Simulation summary

With r²SCAN+rVV10, we obtain for Si0.5Ge0.5(100) with OH on each dimer's Si and H on its Ge, on alternate sides of the row, with adsorbed WF6 (adsorbed as the whole molecule, 0.82 per square nanometre) (remark: one random arrangement of the alloy) a surface deformation energy of 0.19 eV, a distortion energy of the adsorbate, E_dist,ads of 1.08 eV, an E_int between the deformed adsorbate and surface of -1.92 eV and a nonlocal dispersion contribution to the adsorption energy of -0.37 eV.
Calculations on F2 adsorbate on a dried a-SiO2 slab with strained, exposed Si and 1.4 free OH groups/nm² (adsorbed as the whole molecule, 0.69 per square nanometre) with r²SCAN+rVV10 (remark: one small patch, and a learned potential made the glass; the surface is metastable, as it has a lower form; at best metastable, as a reacted form is lower in r2SCAN+rVV10) yield a surface deformation energy of 0.00 eV, a distortion energy of the adsorbate, E_dist,ads of 0.00 eV, an E_int between the deformed adsorbate and surface of -0.29 eV, a nonlocal dispersion contribution to the adsorption energy of -0.16 eV, a change in zero-point energy upon adsorption of 0.02 eV and a highest harmonic wavenumber of the adsorbate of 978 cm^-1.
Calculations on Ta(OMe)5 adsorbed on bare Cu(111) (adsorbed as the whole molecule, 0.67 per square nanometre) with r²SCAN+rVV10 yield a surface deformation energy of 0.17 eV, a distortion energy of the adsorbate, E_dist,ads of 1.20 eV, an E_int between the deformed adsorbate and surface of -2.89 eV and a nonlocal dispersion contribution to the adsorption energy of -0.94 eV.
Calculations on (2,4-dimethylpentadienyl)(ethylcyclopentadienyl)ruthenium adsorbed on Si(100)-(2×1), with one OH and one H on each dimer, and every OH on the same side of the row (adsorbed as the whole molecule, 0.85 per square nanometre) with r²SCAN+rVV10 yield a surface deformation energy of 0.15 eV, a distortion energy of the adsorbate, E_dist,ads of 0.05 eV, an E_int between the deformed adsorbate and surface of -1.07 eV and a nonlocal dispersion contribution to the adsorption energy of -0.56 eV.